[r²SCAN+rVV10] TaNb2W2 (space group I4/mmm, #139): formation energy = -0.1 eV/atom
[r2SCAN] TcNi2 (space group Immm, #71): formation energy = 0.0 eV/atom
[r2SCAN] FeWN2 (space group P6_3/mmc, #194): formation energy = -0.4 eV/atom
[r²SCAN+rVV10] Sb2F7 (space group P2_1/m, #11): formation energy = -2.5 eV/atom
[r²SCAN+U] La4MgMo2O12 (space group R-3, #148): formation energy = -3.1 eV/atom
[r2SCAN] FePd2 (space group I4/mmm, #139): formation energy = -0.2 eV/atom
[r2SCAN] TaMo4 (space group I4/mmm, #139): formation energy = -0.1 eV/atom
[r²SCAN+rVV10] Cs2BaP2O6 (space group R-3m, #166): formation energy = -2.7 eV/atom
[PBEsol] Hf4NbC5 (space group R-3m): formation energy = -0.9 eV/atom
[r2SCAN] Al7W12MoO48 (space group P1): formation energy = -2.5 eV/atom
[PBEsol] Sc6Co5 (space group I4/mmm, #139): formation energy = -0.3 eV/atom
[r²SCAN+rVV10] cubic magnesium phosphide: formation energy = -0.8 eV/atom; vs experiment: formation enthalpy -464.42 kJ/mol, or -0.96269 eV/atom (298 K)
[r²SCAN+rVV10] Bi2Sn3Te6 (space group R-3m, #166): formation energy = -0.3 eV/atom
[r2SCAN] Hf3Zn3C (space group Fd-3m, #227): formation energy = -0.5 eV/atom
[r2SCAN] TiNbPSe (space group R3m, #160), nonmagnetic calculation: formation energy = -1.0 eV/atom
[HSE06] SrSm2Mo4O16 (space group C2/c): formation energy = -2.5 eV/atom